compound  space group  functional  theoretical smallest valence-to-conduction band separation at the same k-point [eV]  theoretical band gap in the presence of spin-orbit coupling [eV]
Be₂TeSe  P4̄m2, no. 115  HSE06 hybrid DFT  2.60  2.33
Ba4AsBr5  Immm  HSE06 hybrid DFT  2.24  2.19